## As dangling bond (backed by two Ga and one Al) with Se in place of the As near the interface of Al2O3 on As-terminated GaAs(001), in GaAs, 1.0 Å from the lower As-terminated GaAs(001)/Al$_{2}$O$_{3}$ interface (no. 2)
DFT-r2SCAN results
remark: one site in one model; shallow levels aren't counted
thermodynamically stable charge state for all Fermi levels in the GaAs gap: 0.00 e